tetragonal Bi₃Y₄La₄Sb (space group I4mm) was studied in HSE06, where its near-Fermi-level density of states (DOS, window half-width ≈ 0.4 eV) equals 0.660 states/eV per atom and its LaYBi–LaYSb mixing energy (P4/nmm endmembers as reference) equals 1.168 meV per atom.

TiTaNbAl9 (space group Fmm2) was studied in r²SCAN, where its near-Fermi-level density of states (DOS, window half-width ≈ 0.4 eV) equals 0.258 states/eV per atom.